DFT results

rev-vdW-DF2 run on dissociation of adsorbed Ru(C6H6) into Ru* and C6H6* on Ru(10-11) (remark: this method missed its lab check; an earlier saddle may be higher) finished: energy barrier for the surface reaction from the adsorbed initial state = 0.18 eV
rev-vdW-DF2 run on reaction MoH2(Cp)* → MoH(Cp)* + H* on Mo(321) (remark: this method missed its lab check; the barrier may be far too high, as the path may not begin at the reactant's lowest pose) finished: energy barrier for the surface reaction from the adsorbed initial state = 0.41 eV